* Be4GeAs4 (P-43m), (211) surface: DFT-r2SCAN (remark: perhaps lowered by a distortion) E_surf 0.62 J/m2
* ZnTa2O6 (P-3), (0001) surface: DFT-r2SCAN E_surf 0.42 J/m2
* Th4Ge3Bi (Pm-3m), (100) surface: r2SCAN+rVV10 E_surf 0.91 J/m2
* Al3BC (No. 185), (11-20)-oriented surface: DFT-r2SCAN E_surf 1.69 J/m2
* ZnSc2Se4 (Fd-3m), (311) surface: r2SCAN+rVV10 E_surf 0.77 J/m2
* lanthanum copper tin selenide La3Cu3Sn2Se2 (No. 199), (100)-oriented surface: DFT-r2SCAN E_surf 0.87 J/m2
* nickel platinum silicide Ni2PtSi6 (No. 15), (22-1)-oriented surface, non-spin-polarized: DFT-r2SCAN E_surf 1.06 J/m2
* CuAl3PN5 (No. 4), (102)-oriented surface: DFT-r2SCAN E_surf 1.95 J/m2